r²SCAN+rVV10 predicts that the (11-20) surface of ZnCd4Se5 in R3m, no. 160 has a VBM depth below vacuum of 5.96 eV.
r²SCAN gives the (001) surface of Fe2Ba3O6 in I4/mmm, no. 139 a VBM depth below vacuum of 3.27 eV.
r²SCAN+rVV10 predicts that the (001) surface of pseudocubic In2CdSe4 has a VBM depth below vacuum of 5.18 eV.
r²SCAN predicts that the (10-1) surface of Na2ZnPtO4 in P2/c has a VBM depth below vacuum of 4.65 eV.
r²SCAN gives the (001) surface of GaCa2GeN in P2_1/m, no. 11 a VBM depth below vacuum of 2.49 eV.
r²SCAN+U gives the (110) surface of TiCr2O5 in Cmcm, no. 63 a VBM depth below vacuum of 5.52 eV.
r²SCAN predicts that the (10-11) surface of icosahedral boron arsenide (B6As) has a VBM depth below vacuum of 5.91 eV.
r²SCAN gives the (110) surface of triclinic Mo2Ag2O7 a VBM depth below vacuum of 6.38 eV.
r²SCAN predicts that the (101) surface of schiavinatoite (NbBO4) has a VBM depth below vacuum of 7.44 eV.
r²SCAN+rVV10 gives the (10-1) surface of ThK2S3 in C2/m, no. 12 a VBM depth below vacuum of 5.01 eV.
r²SCAN+rVV10 gives the (110) surface of chalcopyrite SnCdP2 a VBM depth below vacuum of 5.49 eV.
r²SCAN gives the (11-20) surface of Zn4MgSe5 in P3m1, no. 156 a VBM depth below vacuum of 6.04 eV.
r²SCAN gives the (11-2) surface of CaEuTbNbO6 in P-1 (remark: 4f levels left out) a VBM depth below vacuum of 2.50 eV.
r²SCAN+U predicts that the (131) surface of FeCu2Na3O6 in C2/m, no. 12 has a VBM depth below vacuum of 4.63 eV.
r²SCAN predicts that the (10-14) surface of YScB2O6 in R-3, no. 148 has a VBM depth below vacuum of 6.65 eV.
r²SCAN gives the (20-1) surface of Sc2InS4 in C2/m a VBM depth below vacuum of 5.46 eV.
r²SCAN+rVV10 gives the (010) surface of Mg4Te3Se in Pmn2_1, no. 31 a VBM depth below vacuum of 5.96 eV.
r²SCAN gives the (120) surface of Zn5Se4S in I-4 a VBM depth below vacuum of 6.02 eV.
r²SCAN predicts that the (0001) surface of BaZr(PO4)2 in P-3m1 has a VBM depth below vacuum of 5.30 eV.
r²SCAN predicts that the (100) surface of rock salt MnSe has a VBM depth below vacuum of 4.87 eV.
r²SCAN+U gives the (110) surface of FeNd3O6 in Cmc2_1, no. 36 (remark: 4f levels left out) a VBM depth below vacuum of 4.73 eV.
r²SCAN+rVV10 gives the (100) surface of BaCu2O2 in I41/amd a VBM depth below vacuum of 3.46 eV.
r²SCAN+rVV10 predicts that the (01-11) surface of hexagonal Y2O2S has a VBM depth below vacuum of 5.45 eV.
r²SCAN+rVV10 gives the (11-20) surface of Ag3NSeO3 in R3c, no. 161 a VBM depth below vacuum of 5.34 eV.